DFT results

Ca2NCl (R-3m) was studied in DFT (PBEsol), where its computed bandgap equals 2.24 eV.